DFT results

When Be8MnAl7Si8N24 (space group P1) is calculated with DFT-HSE06, the calculated band gap Eg is 2.96 eV.

We ran DFT-r2SCAN on Pa3Mn2Al3 intermetallic (space group Cmcm) and found that its K0 is 87 GPa.